{"compound": "La2AgSi2", "space_group": "C2/m", "method": "vdW-DF-cx", "calculated band gap [eV]": 0.0}
{"compound": "Lu5Se4S", "space_group": "I4/mmm", "system": "-3% biaxial strain in the (001) plane", "method": "DFT-r2SCAN", "lattice constant a [Å]": 3.778, "lattice constant c [Å]": 29.26, "density [g/cm³]": 9.727, "mean distance to the nearest neighbour [Å]": 2.677, "shortest distance from Lu to its first shell of neighbours [Å]": 2.558, "longest distance from Lu to its first shell of neighbours [Å]": 3.252}
{"compound": "carbon diselenide (CSe2)", "space_group": "Pa-3", "method": "WC", "calculated smallest direct gap [eV]": 2.549}
{"compound": "Al8As3Sb5", "space_group": "R3m", "system": "at 4 GPa", "method": "DFT-HSE06", "change in volume [%]": -5.559}